Task: estimate the ωB97M(2) with measured sublimation enthalpies result for the reaction Rh(C2H4)2(acac)(g) + 23/2 O3(g) → Rh(s) + 2 C2H4(g) + 5 CO2(g) + 23/2 O2(g) + 7/2 H2O(g) (acac: acetylacetonate) (remark: the same calculation in ωB97M-V missed its lab check).
Answer: enthalpy change of the reaction at 298 K -46.10 eV